DFT results

- SiO$_{2}$ molecular sieve with the ATO structure at 2 bar and 341 K: PBE-D3(BJ) energy above the quartz form 8.5 kJ/mol per T